Simulation summary

[HISS] interstitial H in amorphous In-Sn oxide (In:Sn = 5:1) (remark: a learned potential made the glass; leaves out levels buried in the valence band): standard deviation over sites of the occupied Kohn-Sham level of H, charge -1 = 0.25 eV
[r2SCAN] interstitial H in amorphous In-Ga-Mg oxide (In:Ga:Mg = 1:1:1) (remark: a learned potential made the glass; probably too shallow; leaves out levels buried in the valence band): standard deviation over sites of the occupied Kohn-Sham level of H, charge -1 = 0.22 eV
[HSE06] amorphous indium scandium oxide (In:Sc = 5:1 in atomic ratio) with interstitial hydrogen (remark: a learned potential made the glass; probably too shallow; leaves out levels buried in the valence band): standard deviation over sites of the occupied Kohn-Sham level of H, charge -1 = 0.22 eV